First-principles data

compound & symmetry & method & result \\
\hline
BaCo2GeP & I4mm & r2SCAN meta-GGA & states at the Fermi level 0.41 per eV per atom \\
Ta$_2$Ti$_3$Ge$_3$ & P6$_3$/mcm, #193 & r2SCAN meta-GGA & formation energy -0.6 eV/atom \\
TlLiI$_4$ & I$\bar{4}$, #82 & r2SCAN+rVV10 & electron density of states mass 0.86 m_e; effective density of conduction states at 300 K 2e+19 per cm³; distance to the next conduction band 2.81 eV; hole mass 1.5 m_e; hole density of states mass 2.9 m_e; effective density of valence states at 300 K 1.2e+20 per cm³ \\
IrNp$_3$Rb$_2$O$_{12}$ & P1, #1 & r2SCAN+U & electrons per atom (filled shells, Ir 5d) 6.4; band centre from the valence band top (filled shells, Ir 5d) -3.77 eV; electrons per atom (filled shells, O 2p) 4.6; band centre from the valence band top (filled shells, O 2p) -3.69 eV \\